Computed values

Formula & Symmetry & Case & Theory & Remark & Dilute-limit defect resistivity per at.% [μΩ cm per at.%] \\
\hline
cubic Zr$_{3}$Al & Pm$\bar{3}$m & Al$_\text{i}$ & r²SCAN + defect scattering theory & not checked against measurements; a host atom left its site as it relaxed; another form has nearly the same energy & 49.4 \\
cubic rhodium aluminide (RhAl) & Pm$\bar{3}$m & H$_\text{i}$ & PBEsol + defect scattering theory & not checked against measurements & 6.16 \\